DFT results

Hf3ZrO8 in Pmm2, #25 ([001] axis strained by +1%, remaining dimensions unchanged) was studied in LDA, where its mean distance to the nearest neighbour equals 2.052 Å, its shortest distance from Zr to its first shell of neighbours equals 2.065 Å and its longest distance from Zr to its first shell of neighbours equals 2.353 Å.
Within PBEsol, CsTlBr3 in Fm-3m, #225 is found to have an energy of formation of -1.47 eV per atom.
Within PBEsol, Pt2ZnSn in F-43m, #216 (under 8 GPa pressure) is found to have a volume of 15.6 Å³ per atom.
Within PET-OMat-S (machine-learned potential), Fe3CoB4 in Pm (-1.5% uniaxial strain along [010]) is found to have a volume of 7.9 Å³ per atom.
MgZnSe2 in Fd-3m, #227 was studied in PBE0, where its calculated band gap equals 1.98 eV.
TiGe2O6 in C2, #5 (in the unit cell of TiSi2O6) was studied in r2SCAN, where its mean electron mass equals 1.43 electron masses.
SnSi9 in R3m, #160 was studied in PBE, where its volume equals 21.8 Å³ per atom.
Within LAK, MoFeIn in I4mm, #107 (in the unit cell of MoFeAl) is found to have a calculated band gap of 0.00 eV.
PbBi6Te10 in R-3m (-2.25% biaxial strain in the (0001) plane) was studied in GFN1-xTB (tight binding), where its energy relative to the unstrained cell equals 4.304 meV/atom and its mean in-plane stress, positive in tension equals -1.013 GPa.
Fe3Co6GeSi2 in P-3m1, #164 was studied in PBEsol, where its lattice constant a equals 3.945 Å, its lattice constant c equals 9.673 Å, its density equals 8.278 g/cm³ and its mean distance to the nearest neighbour equals 2.394 Å.
Al2TeSe in P-6m2 (+3% shear strain between [11-20] and [0001]) was studied in PBEsol+D3 (remark: doubtful: it includes the strain energy of another functional's geometry), where its energy relative to the unstrained cell equals 0.771 meV/atom.
BaCa2V6O15 in P1, #1 was studied in PBE+U, where its net moment equals 0.00 μB per atom.
Within PBE, SrCaAl4Si4 in P2/m, #10 is found to have an energy of formation of -0.30 eV per atom.
TiVC in P3m1, #156 was studied in PBE, where its volume equals 11.9 Å³ per atom.
orthorhombic LaTaO4 (applied [100]–[010] shear of +4.5%) was studied in r2SCAN, where its mean distance to the nearest neighbour equals 2.019 Å, its shortest distance from La to its first shell of neighbours equals 2.383 Å and its longest distance from La to its first shell of neighbours equals 3.042 Å.
Sn3S5Se in P3m1 was studied in r2SCAN+rVV10, where its volume equals 23.5 Å³ per atom.